Computed values

A surface O atom (bonded to Ga, and to Si of the adsorbate; 0.9 Å below the adsorbate-free surface's top heavy atom) beside the adsorbed product of the step O-Si(OEt)3* + H2O → O-Si(OH)(OEt)2* + EtOH (earlier: Si(OEt)4 binds at O-H and loses OEt as EtOH) on amorphous InGaZnO4 bearing 6.9 OH groups per square nanometer (areal coverage of 0.86 per square nanometer) was studied in r2SCAN+rVV10 (remark: one small patch, and a learned potential made the glass; the surface is metastable, as it has a lower form; the product may have lower forms), where its O-Ga bond distance equals 1.79 Å and its O(surface)-Si(adsorbate) bond distance equals 1.60 Å.